First-principles data

r²SCAN+SOC run on tetragonal PtPd₆Ag (P4/mmm, no. 123), neutral Pt on the Pd site (next to 2 Ag, 8 Pd and 2 Pt), vs. pure elements, 32 atoms/cell (remark: doubtful: it includes the strain energy of another functional's geometry) finished: E_form = -0.04 eV
HSE06 run on HfVO₄, (001)-cut slab, thickness ≈ 10 Å, indexed as {110} in the underlying tetragonal cell finished: E_vac − E_VBM = 8.97 eV
r²SCAN+SOC run on Hf6ZrCN6 (R3m) finished: near-Fermi-level density of states (DOS, window half-width ≈ 0.4 eV) = 0.266 states/eV per atom
LDA (VWN) run on antifluorite Mg2Ge (Fm-3m) finished: calculated E_gap (HOMO-LUMO) = 0.136 eV